crystal; space group; case; method; remark; result; experiment
NiCaSe2; Cmcm, orthorhombic; -; r2SCAN meta-GGA; -; lowest optical phonon frequency at Γ (imaginary shown as negative) -76.98 cm⁻¹; -
GaHg2CuSe2S2; P1, triclinic; -; PET-OMAD-S (machine-learned potential); -; "polycrystalline transverse sound velocity 1.740 km/s; θ_D from the mean sound velocity 204.6 K"; -
GaHfZr4; P4/mmm, tetragonal; -; r2SCAN meta-GGA; -; "electronic DOS in a window of about ±0.4 eV centered on the Fermi energy 1.100 states/eV per atom; frequency of the highest optical mode at Γ in the computed cell 216.6 cm⁻¹"; -
Ni2RuW; I4/mmm, tetragonal; -; HISS; -; bulk modulus B_0 310 GPa; -
Ag2RhSc; I4/mmm, tetragonal; -; r²SCAN-L; -; "electronic DOS in a window of about ±0.2 eV centered on the Fermi energy 0.381 states/eV per atom; ⟨v_F⟩ 5.175 10⁵ m/s"; -
HfZrN2Se; C2/m; -; DFT (PBEsol); -; "harmonic average of the effective mass of holes over crystal directions 0.390 m₀; modulus of rigidity (Hill average) 84.46 GPa; VRH Young's modulus 216.3 GPa; frequency of the highest optical mode at Γ in the computed cell 671.8 cm⁻¹; mixing energy relative to Hf2N2Se and Zr2N2Se in the P-3m1 structure 0.102 meV atom⁻¹; Poisson's ratio (Hill) 0.280"; -
SnNa2BaS2Se2; C2, monoclinic; -; r2SCAN meta-GGA; -; bulk modulus B_0 30 GPa; -
VCoGe; F-43m; -; DFT (PBEsol); doubtful; "⟨ε_∞⟩ 28.25; n_∞ (orientational average) 5.315"; -
Pt8Ir3Co; C2/m, monoclinic; -; r2SCAN meta-GGA; doubtful; formation energy per atom 0.02 eV per atom; -
PtCoB2; Amm2, orthorhombic; keeping the CoNiB2 lattice; r2SCAN meta-GGA; -; "electronic DOS in a window of about ±0.2 eV centered on the Fermi energy 0.328 states/eV per atom; ⟨v_F⟩ 5.251 10⁵ m/s"; -
Cu5Ag; P4/mmm, tetragonal; P = 5 GPa; r2SCAN meta-GGA; without LO-TO splitting; maximum zone-center phonon frequency (no LO-TO splitting) 263 cm⁻¹; -
SnRbKCl6; P3m1, trigonal; -; DFT (PBEsol); doubtful; harmonic average of the effective mass of holes over crystal directions 1.640 m₀; -
ZnSbS3; C2/m; -; DFT-LDA; -; lowest optical phonon frequency at Γ (imaginary shown as negative) 39.27 cm⁻¹; -
Pb4SSe2Te; C2/m, monoclinic; -; HSE06 hybrid DFT; doubtful; harmonic average of the effective mass of holes over crystal directions 0.138 m₀; -
Hf2OS; P63/mmc, hexagonal; -; DFT (PBEsol); -; formation energy per atom -1.82 eV per atom; -
GaAlNP; P1, triclinic; -; r²SCAN+D3(BJ); -; "volumetric mass density 3.901 g/cm^3; average nearest-neighbor distance ⟨d_NN⟩ 2.044 Å; lattice parameter a 6.002 Å; length of lattice vector b 6.004 Å; lattice parameter c 6.127 Å; avg. NN distance (Al) 1.977 Å"; -
HfZr2Au3Ag3Zn3; Imm2; -; r2SCAN meta-GGA; -; average distance from Zr to its 8 nearest neighbors 2.846 Å; -
Ba2Br5; Ibam, orthorhombic; (001) plane strained biaxially by -2.25%; HSE06 hybrid DFT; -; average volume per atom 32.1 Å3/atom; -
Na2KSb; Fm-3m, cubic; (001) plane strained biaxially by -1.6%; GW (G0W0@PBE); -; calculated minimum direct band gap 1.658 eV; Na2KSb (cubic, AlCu2Mn type, Fm-3m): band gap = 1.0 eV (p-type)
Ge3S5Se; R3, rhombohedral; -; r²SCAN+SOC; -; harmonic average of the effective mass of holes over crystal directions 0.512 m₀; -
Ga2In3ScN6; P3m1, trigonal; -; MACE-MPA-0+D3(BJ) (machine-learned potential); -; bulk modulus B_0 127 GPa; -
wurtzite beryllia; P63mc, hexagonal; P = 2 GPa; DFT-LDA; -; calculated E_gap 7.67 eV; BeO (P63mc) at ambient pressure: band gap = 10.6 eV
TlAsF4; C2, monoclinic; -; r2SCAN meta-GGA; -; average volume per atom 18.7 Å3/atom; -
BiCa4Te2Br; I4/mmm, tetragonal; P = 1 GPa; MACE-MPA-0 (machine-learned potential); -; average volume per atom 31.9 Å3/atom; -